[r2SCAN (on a learned potential's structures, which DFT didn't relax again where its forces were small, with any size correction from that potential's own relaxations)] BaO3Sn2 in C2/c, monoclinic (remark: here with no correction for the supercell's size): Em (Cu_i, lowest-barrier path) = 0.961 eV
[r2SCAN+rVV10] Rb2Te2 in P-62m, hexagonal: rigidity modulus = 7 GPa, Young's modulus E = 17 GPa